Task: estimate the r2SCAN meta-GGA result for monoclinic SrRh2SiGe [Cm, #8].
Answer: shortest distance from Rh to another atom 2.353 Å

Q: What does HSE06 hybrid DFT give for monoclinic Cs3RhF6 [C2/m, #12]?
A: The shortest distance from Rh to another atom is 1.987 Å.